Relaxed structures from a DFT study of interstitial K in Ga3AlAs4 (P-43m)

They can include metastable forms and reference structures, such as a clean host or a free molecule. Learned potentials proposed many of the starting structures, and made any amorphous part.

A periodic cell (Al12As48Ga36K, atomic moments summing to 0.5 μB), relaxed in r2SCAN:
97
Lattice="5.6712 11.3425 5.6712 5.6712 5.6712 -11.3425 -5.6712 11.3425 -5.6712" pbc="T T T"
Ga 0.038 14.191 -14.202
As 1.414 15.593 -12.756
Ga 3.647 20.568 -12.115
Al 5.645 11.324 -11.352
Ga 2.84 14.171 -11.351
Al 0.014 11.322 -11.322
Al -0.047 16.929 -11.296
Al 5.677 17.008 -11.326
K 1.608 20.979 -10.064
As 4.243 9.908 -9.927
As 1.413 12.759 -9.929
As -1.48 15.552 -9.891
As 4.245 15.599 -9.932
As 1.36 18.211 -9.881
As 4.466 21.398 -9.834
Ga 2.842 5.664 -8.496
Ga 5.663 8.475 -8.528
Ga 2.809 11.319 -8.528
Ga -0.016 14.16 -8.497
Ga 5.666 14.198 -8.536
Ga 2.788 16.934 -8.474
Ga 5.712 19.808 -8.471
Ga -0.125 19.548 -8.4
Ga 2.939 22.8 -8.349
As 7.044 10.048 -7.266
As 4.183 12.823 -7.158
As 4.271 7.061 -7.073
As 1.41 9.902 -7.099
As -1.424 12.737 -7.087
As 7.082 15.585 -7.094
As 4.238 18.395 -7.102
As 9.91 18.404 -7.083
As 1.391 21.212 -7.063
As 7.102 21.259 -7.073
As 1.387 15.553 -7.043
As 4.319 24.193 -6.996
Al 5.551 11.445 -5.772
Ga -2.798 8.523 -5.682
Ga 2.83 8.487 -5.684
Al 0.008 11.326 -5.687
Ga -2.838 14.16 -5.675
Ga 2.823 14.181 -5.66
Ga 8.512 14.175 -5.68
Al 5.67 17.005 -5.684
Ga 2.845 19.824 -5.666
Ga 8.509 19.836 -5.667
Al -0.005 16.97 -5.633
As 1.409 7.076 -4.253
As -1.399 9.928 -4.258
As -4.265 12.737 -4.271
As 1.47 12.709 -4.299
As 7.09 12.761 -4.253
As 4.267 15.585 -4.267
As 9.925 15.589 -4.255
As 1.419 18.412 -4.252
As 7.092 18.409 -4.261
As 4.254 21.251 -4.255
As 4.25 9.872 -4.247
As -1.41 15.553 -4.244
Ga -2.854 11.324 -2.854
Ga 0.062 14.104 -2.889
Ga 2.777 5.626 -2.82
Ga -0.004 8.495 -2.835
Ga 2.848 11.311 -2.847
Ga 5.667 14.171 -2.835
Ga 2.853 16.994 -2.849
Ga 0.004 19.843 -2.844
Ga 5.674 19.828 -2.849
Ga 2.834 22.665 -2.838
As -1.359 12.684 -1.481
As 1.376 4.211 -1.406
As -1.427 7.072 -1.426
As 1.404 9.937 -1.43
As 4.257 12.735 -1.426
As 1.442 15.567 -1.449
As 7.078 15.589 -1.414
As -1.416 18.432 -1.439
As 4.257 18.419 -1.428
As 1.421 21.252 -1.425
As 4.115 6.986 -1.281
Ga 2.779 8.55 0.014
Al 5.659 11.31 -0.006
Ga 2.85 14.165 -0.011
Ga 8.449 14.178 0.049
Al 5.665 17.007 -0.001
Al 0.079 17.054 -0.05
Al -0.003 22.66 -0.013
As 1.368 7.126 1.363
As 4.246 9.913 1.413
As 1.432 12.748 1.414
As 7.058 12.717 1.422
As 4.257 15.582 1.412
As 1.464 18.458 1.392
Ga 2.84 5.752 2.719
Ga 2.833 11.323 2.833
Ga 5.647 14.142 2.836
Ga 2.831 17.002 2.822

A periodic cell (Al6As24Ga18K, charge -1), relaxed in r2SCAN with forces of up to 0.13 eV/Å left:
49
Lattice="-5.6712 -5.6712 5.6712 -5.6712 5.6712 5.6712 -5.6712 0 -11.3425" pbc="T T T"
Ga -8.448 -0.095 -8.457
As -7.052 1.417 -7.098
As -9.877 -1.46 -7.036
Al -11.214 0.049 -5.653
Al -5.653 -0.007 -5.677
Ga -8.451 2.907 -5.729
Ga -8.485 -2.788 -5.565
As -9.903 -4.264 -4.251
As -9.805 1.501 -4.298
As -12.712 4.227 -4.269
As -7.052 -1.385 -4.207
As -4.219 1.351 -4.241
As -12.33 -1.119 -3.956
Ga -5.771 2.833 -2.993
Ga -2.678 -0.073 -2.853
Ga -11.262 2.855 -2.87
Ga -11.244 -2.841 -2.774
Ga -8.512 0.014 -2.827
Ga -13.975 0.161 -2.691
As -7.123 -4.191 -1.437
As -4.189 -1.477 -1.429
As -7.078 1.406 -1.435
As -9.883 4.288 -1.437
As -9.855 -1.425 -1.349
As -12.66 1.581 -1.302
Ga -3.893 1.783 -1.038
Ga -8.472 2.851 -0.056
Al -5.698 -0.108 -0.029
Al -16.981 -0.017 -0.023
Al -11.266 0.046 -0.013
Ga -8.516 -2.853 0.065
As -12.761 -1.333 1.318
As -6.987 4.185 1.348
As -7.068 -1.501 1.431
As -9.85 1.456 1.385
As -4.377 1.117 1.572
Ga -14.149 0.016 2.813
Ga -8.473 -0.012 2.769
Ga -11.291 2.819 2.824
Ga -5.648 -2.883 2.882
Ga -5.72 2.687 2.899
As -10.065 -1.331 4.002
As -7.053 -4.243 4.319
As -7.115 1.342 4.315
Al -11.371 0.063 5.554
Ga -8.502 2.792 5.708
K -9.262 -1.828 6.756
As -9.898 1.385 7.116
As -9.882 -1.402 9.878

A periodic cell (Al6As24Ga18K, charge +1), relaxed in HSE06 with forces of up to 0.10 eV/Å left:
49
Lattice="-5.6712 -5.6712 5.6712 -5.6712 5.6712 5.6712 -5.6712 0 -11.3425" pbc="T T T"
As -7.112 1.406 -7.117
Ga -8.681 -2.703 -5.854
Al -5.7 0.032 -5.676
Ga -8.529 2.802 -5.699
As -10.007 -4.29 -4.286
As -7.097 -1.368 -4.273
As -9.941 1.403 -4.276
As -4.258 1.404 -4.266
Ga -11.403 -2.869 -2.893
Ga -8.501 0.028 -2.865
Ga -2.803 0.019 -2.875
Ga -11.383 2.794 -2.885
Ga -5.67 2.803 -2.845
Ga -5.515 -2.702 -2.69
As -9.842 -1.539 -1.543
As -12.786 1.378 -1.493
As -7.088 1.406 -1.427
As -4.157 -1.314 -1.325
As -10.045 4.115 -1.31
Al -11.209 -0.17 -0.159
Ga -8.494 -2.87 0.013
Al -5.695 0.024 0.024
Ga -8.468 2.793 0.027
As -12.768 -1.496 1.398
As -7.105 -1.421 1.398
K -12.785 1.412 1.415
As -9.877 1.38 1.417
As -4.267 1.442 1.396
As -7.079 4.236 1.419
Ga -5.706 -2.862 2.778
Ga -8.496 -0.029 2.847
Ga -2.835 0.026 2.77
Ga -5.674 2.826 2.841
Ga -14.348 -0.195 2.975
As -4.369 -1.315 4.126
As -7.089 -4.251 4.23
As -9.941 -1.43 4.231
As -7.105 1.417 4.245
As -4.261 4.24 4.244
As -12.754 1.381 4.305
Ga -8.526 -2.844 5.63
Al -5.705 5.643 5.625
Al -11.333 -0.036 5.679
Al -5.719 0.017 5.673
Ga -8.493 2.807 5.691
As -7.118 -1.433 7.05
As -9.937 1.398 7.07
As -7.094 4.248 7.071
Ga -8.539 -0.037 8.464

A periodic cell (Al6As24Ga18K, net moment 1 μB), relaxed in HSE06 with forces of up to 0.10 eV/Å left:
49
Lattice="-5.6712 -5.6712 5.6712 -5.6712 5.6712 5.6712 -5.6712 0 -11.3425" pbc="T T T"
As -7.042 1.245 -7.156
Ga -8.526 -2.861 -5.661
Al -5.658 -0.089 -5.663
Al -11.364 -0.119 -5.626
K -9.746 3.953 -4.407
As -9.894 -4.327 -4.287
As -4.255 1.34 -4.256
As -12.749 4.166 -4.257
As -7.092 -1.474 -4.249
As -9.937 1.188 -4.247
Ga -11.306 -2.958 -2.865
Ga -2.839 -0.074 -2.874
Ga -8.553 -0.121 -2.817
Ga -5.632 2.737 -2.8
Ga -11.445 2.492 -2.748
As -9.923 -1.539 -1.39
As -4.255 -1.448 -1.446
As -7.111 1.343 -1.44
As -9.941 4.161 -1.417
As -7.005 -4.204 -1.325
As -12.871 1.257 -1.312
Ga -13.385 -2.21 -0.763
Al -5.694 -0.054 -0.032
Al -11.244 -0.029 0.007
Ga -8.47 2.808 -0.018
Ga -8.515 -2.872 0.065
As -7.087 -1.441 1.425
As -4.275 1.326 1.395
As -9.859 1.405 1.409
As -7.061 4.198 1.403
As -12.567 -1.355 1.519
Ga -5.651 -2.862 2.798
Ga -2.859 -0.098 2.796
Ga -5.684 2.735 2.804
Ga -11.308 2.8 2.797
Ga -8.494 -0.031 2.851
Ga -14.063 0.074 2.991
As -7.171 -4.218 4.166
As -9.918 -1.462 4.261
As -4.269 -1.471 4.251
As -7.065 1.345 4.279
Al -5.799 -5.605 5.548
Ga -8.486 2.827 5.609
Ga -8.555 -2.885 5.693
Al -11.311 -0.051 5.684
As -9.913 1.441 7.007
As -7.105 -1.537 7.094
Ga -8.527 -0.003 8.38
As -9.995 -1.361 9.744

A periodic cell (Al6As24Ga18K, charge -1), relaxed in HSE06:
49
Lattice="-5.6712 -5.6712 5.6712 -5.6712 5.6712 5.6712 -5.6712 0 -11.3425" pbc="T T T"
As -7.089 1.35 -7.097
Al -11.333 -0.034 -5.678
Ga -8.486 2.741 -5.696
Al -5.648 0.004 -5.648
Ga -8.646 -2.841 -5.544
As -7.091 -1.432 -4.271
As -9.933 1.344 -4.266
As -4.264 1.416 -4.203
As -10.044 -4.197 -4.096
Ga -10.272 3.934 -3.91
Ga -5.675 -2.817 -2.845
Ga -8.533 -0.04 -2.845
Ga -2.818 0.002 -2.827
Ga -11.431 -2.785 -2.734
Ga -5.69 2.735 -2.715
K -12.154 2.413 -2.282
As -7.038 -4.19 -1.367
As -9.966 -1.394 -1.359
As -4.272 -1.414 -1.44
As -7.137 1.339 -1.357
As -9.875 4.321 -1.347
As -13.6 0.613 -0.613
Al -16.947 0.047 -0.055
Ga -8.539 -2.833 0.029
Al -5.681 -0.038 0.011
Ga -8.521 2.835 0.012
Al -11.415 -0.102 0.134
As -1.516 -1.275 1.24
As -7.118 -1.409 1.423
As -9.965 1.408 1.419
As -4.3 1.415 1.4
As -7.099 4.232 1.431
As -12.765 -1.555 1.561
Ga -5.691 -2.823 2.803
Ga -8.578 -0.034 2.841
Ga -2.864 0.003 2.786
Ga -5.778 2.728 2.821
Ga -14.12 0.071 2.906
As -7.069 -4.221 4.221
As -4.259 -1.439 4.226
As -4.36 4.086 4.214
As -9.956 -1.449 4.293
As -7.153 1.342 4.266
Ga -8.533 2.844 5.63
Ga -8.5 -2.851 5.68
Al -11.346 -0.002 5.701
As -7.112 -1.407 7.106
As -9.925 1.421 7.093
Ga -8.633 -0.124 8.52

A periodic cell (Al6As24Ga18K, charge +1), relaxed in DD-RSH-CAM with forces of up to 0.12 eV/Å left:
49
Lattice="-5.6712 -5.6712 5.6712 -5.6712 5.6712 5.6712 -5.6712 0 -11.3425" pbc="T T T"
As -7.108 1.404 -7.114
Ga -8.682 -2.702 -5.856
Al -5.703 0.031 -5.674
Ga -8.528 2.803 -5.698
As -10.002 -4.294 -4.289
As -7.094 -1.375 -4.276
As -9.942 1.401 -4.277
As -4.262 1.402 -4.27
Ga -11.401 -2.871 -2.895
Ga -8.499 0.025 -2.866
Ga -2.803 0.019 -2.876
Ga -11.384 2.793 -2.884
Ga -5.671 2.804 -2.845
Ga -5.512 -2.7 -2.688
As -9.843 -1.539 -1.543
As -12.784 1.376 -1.486
As -7.086 1.404 -1.426
As -4.157 -1.307 -1.319
As -10.052 4.114 -1.303
Al -11.21 -0.17 -0.159
Ga -8.492 -2.872 0.011
Al -5.696 0.026 0.024
Ga -8.469 2.792 0.029
As -12.766 -1.49 1.396
As -7.104 -1.418 1.394
K -12.786 1.412 1.416
As -9.883 1.378 1.415
As -4.269 1.441 1.394
As -7.076 4.238 1.416
Ga -5.707 -2.862 2.777
Ga -8.497 -0.029 2.847
Ga -2.834 0.027 2.769
Ga -5.674 2.827 2.842
Ga -14.35 -0.198 2.977
As -4.375 -1.309 4.125
As -7.086 -4.254 4.233
As -9.945 -1.427 4.233
As -7.104 1.415 4.246
As -4.262 4.243 4.248
As -12.751 1.377 4.3
Ga -8.526 -2.843 5.629
Al -5.703 5.644 5.626
Al -11.334 -0.035 5.677
Al -5.72 0.019 5.674
Ga -8.493 2.806 5.692
As -7.115 -1.43 7.047
As -9.939 1.394 7.068
As -7.09 4.251 7.069
Ga -8.539 -0.037 8.465

A periodic cell (Al6As24Ga18K, net moment 1 μB), relaxed in DD-RSH-CAM with forces of up to 0.14 eV/Å left:
49
Lattice="-5.6712 -5.6712 5.6712 -5.6712 5.6712 5.6712 -5.6712 0 -11.3425" pbc="T T T"
As -7.046 1.239 -7.144
Ga -8.526 -2.859 -5.66
Al -5.658 -0.094 -5.664
Al -11.362 -0.117 -5.624
K -9.746 3.957 -4.406
As -9.896 -4.332 -4.29
As -7.091 -1.471 -4.25
As -9.925 1.2 -4.269
As -4.259 1.335 -4.261
As -12.741 4.168 -4.254
Ga -11.308 -2.964 -2.862
Ga -2.839 -0.075 -2.875
Ga -8.556 -0.116 -2.822
Ga -11.443 2.486 -2.751
Ga -5.635 2.733 -2.803
As -9.928 -1.536 -1.39
As -4.258 -1.445 -1.443
As -7.113 1.341 -1.439
As -9.946 4.161 -1.424
As -6.999 -4.203 -1.319
As -12.871 1.25 -1.306
Ga -13.387 -2.209 -0.762
Al -5.696 -0.053 -0.033
Al -11.243 -0.028 0.009
Ga -8.47 2.813 -0.021
Ga -8.516 -2.871 0.065
As -7.085 -1.437 1.424
As -4.277 1.321 1.391
As -9.858 1.406 1.406
As -7.055 4.199 1.403
As -12.572 -1.353 1.516
Ga -5.65 -2.862 2.797
Ga -2.86 -0.101 2.797
Ga -5.682 2.73 2.807
Ga -11.307 2.8 2.797
Ga -8.494 -0.03 2.852
Ga -14.065 0.078 2.993
As -7.171 -4.218 4.168
As -9.924 -1.461 4.259
As -4.272 -1.469 4.256
As -7.062 1.342 4.285
Al -5.801 -5.605 5.549
Ga -8.483 2.83 5.609
Ga -8.557 -2.884 5.693
Al -11.309 -0.051 5.686
As -9.913 1.441 7.004
As -7.1 -1.538 7.094
Ga -8.526 -0.006 8.38
As -9.999 -1.361 9.751

A periodic cell (Al6As24Ga18K, charge -1), relaxed in DD-RSH-CAM:
49
Lattice="-5.6712 -5.6712 5.6712 -5.6712 5.6712 5.6712 -5.6712 0 -11.3425" pbc="T T T"
As -7.085 1.346 -7.093
Al -11.331 -0.034 -5.679
Ga -8.486 2.74 -5.693
Al -5.648 0.002 -5.649
Ga -8.647 -2.839 -5.543
As -7.087 -1.428 -4.275
As -9.946 1.347 -4.26
As -4.266 1.414 -4.206
As -10.049 -4.203 -4.096
Ga -10.275 3.935 -3.911
Ga -5.673 -2.815 -2.845
Ga -8.535 -0.04 -2.847
Ga -2.817 0.002 -2.828
Ga -11.433 -2.781 -2.732
Ga -5.689 2.732 -2.711
K -12.157 2.41 -2.28
As -7.035 -4.192 -1.365
As -9.967 -1.39 -1.357
As -4.271 -1.411 -1.436
As -7.137 1.333 -1.355
As -9.888 4.316 -1.352
As -13.598 0.609 -0.608
Al -16.949 0.052 -0.06
Ga -8.54 -2.833 0.028
Al -5.68 -0.038 0.012
Ga -8.523 2.834 0.007
Al -11.413 -0.102 0.134
As -1.506 -1.276 1.241
As -7.118 -1.405 1.419
As -9.968 1.408 1.415
As -4.299 1.412 1.399
As -7.097 4.235 1.425
As -12.763 -1.555 1.56
Ga -5.69 -2.819 2.8
Ga -8.58 -0.034 2.84
Ga -2.86 0.002 2.788
Ga -5.781 2.727 2.821
Ga -14.12 0.069 2.906
As -7.067 -4.218 4.22
As -4.258 -1.437 4.227
As -4.362 4.087 4.22
As -9.959 -1.446 4.297
As -7.15 1.336 4.269
Ga -8.528 2.841 5.631
Ga -8.499 -2.85 5.68
Al -11.344 0.001 5.702
As -7.108 -1.402 7.102
As -9.924 1.421 7.092
Ga -8.632 -0.125 8.518

A periodic cell (Al6As24Ga18K, atomic moments summing to 0.5 μB), relaxed in r2SCAN:
49
Lattice="-5.6712 -5.6712 5.6712 -5.6712 5.6712 5.6712 -5.6712 0 -11.3425" pbc="T T T"
Al -5.681 0.011 -11.293
As -7.097 -1.405 -9.871
Ga -8.485 0.059 -8.483
As -7.074 1.489 -7.086
As -9.931 4.254 -7.014
Ga -8.666 -2.73 -5.767
Al -5.665 0.104 -5.657
Al -11.358 0.035 -5.598
Ga -8.495 2.842 -5.61
As -7.187 -1.214 -4.339
As -9.947 -4.285 -4.19
As -12.774 -1.389 -4.22
As -9.942 1.448 -4.194
As -4.246 1.432 -4.166
Ga -4.918 -2.058 -3.45
Ga -11.352 -2.815 -2.855
Ga -14.2 -0.011 -2.778
Ga -8.517 0.062 -2.772
Ga -11.399 2.813 -2.794
Ga -2.789 0.041 -2.74
As -9.838 -1.509 -1.441
As -12.783 1.392 -1.376
As -7.026 1.424 -1.407
As -4.186 -1.343 -1.263
As -10.03 4.137 -1.268
As -7.083 -4.314 -1.193
Al -11.227 -0.137 -0.069
Ga -8.395 2.805 0.021
Ga -8.481 -2.892 0.096
Al -5.684 0.023 0.068
As -9.754 1.336 1.377
As -12.767 -1.42 1.488
As -7.096 -1.409 1.463
As -4.262 1.445 1.466
As -7.082 4.215 1.542
K -12.632 1.605 1.7
Ga -5.682 -2.824 2.845
Ga -11.316 -2.813 2.872
Ga -8.479 -0.03 2.933
Ga -5.662 2.82 2.931
Ga -14.271 -0.123 3.151
As -4.333 -1.313 4.21
As -7.054 -4.195 4.316
As -9.945 -1.402 4.33
As -7.09 1.418 4.33
Ga -8.516 -2.813 5.714
Ga -8.498 2.816 5.747
Al -11.374 -0.042 5.805
As -9.926 1.407 7.153

A periodic cell (Al6As24Ga18K, atomic moments summing to 0.5 μB), relaxed in r2SCAN:
49
Lattice="-5.6712 -5.6712 5.6712 -5.6712 5.6712 5.6712 -5.6712 0 -11.3425" pbc="T T T"
K -6.942 -1.726 -7.277
As -7.056 1.358 -7.112
Ga -8.473 2.726 -5.694
Ga -8.605 -3.16 -5.575
Al -5.552 0.064 -5.546
As -7.082 -1.507 -4.256
As -9.877 1.252 -4.313
As -10.012 -4.404 -4.136
Ga -10.576 3.462 -3.62
Ga -11.353 -2.861 -2.817
Ga -14.198 -0.134 -2.798
Ga -8.487 -0.097 -2.831
Ga -2.792 -0.046 -2.815
Ga -5.675 2.794 -2.778
As -9.916 -1.48 -1.405
As -4.229 -1.454 -1.429
As -12.791 1.167 -1.39
As -7.091 1.341 -1.425
As -9.741 4.308 -1.343
Ga -8.469 -2.871 -0.017
Al -11.381 -0.123 0.021
Al -5.678 -0.064 -0.027
Ga -8.475 2.742 0.022
As -1.524 -1.367 1.21
As -4.342 1.466 1.335
As -7.084 -1.446 1.397
As -9.946 1.344 1.39
As -7.087 4.215 1.413
As -9.849 -4.222 1.506
As -12.753 -1.528 1.452
Ga -2.979 0.077 2.714
Ga -5.662 -2.861 2.779
Ga -8.526 -0.05 2.807
Ga -11.29 2.815 2.819
Ga -14.042 0.001 2.873
Ga -5.732 2.795 2.853
As -7.054 -4.249 4.206
As -4.273 -1.504 4.25
As -7.102 1.326 4.233
As -9.921 -1.449 4.26
As -12.667 1.428 4.269
As -4.274 4.13 4.256
Ga -8.483 -2.864 5.634
Al -5.694 -0.091 5.645
Ga -8.539 2.723 5.621
Al -11.319 -0.031 5.688
As -7.095 -1.482 7.086
As -9.9 1.343 7.115
Al -11.337 -0.029 11.26
